cubic lanthana [No. 206], La-site W (WLa), substitutional on Wyckoff letter d (multiplicity 24), surrounded by 6 oxygen atoms averaging 2.45 Å away
functional: DFT-r2SCAN
remark: this charge state isn't settled; may be far off, from a poor partition
Bader charge of the W atom in charge state -2: 1.35 e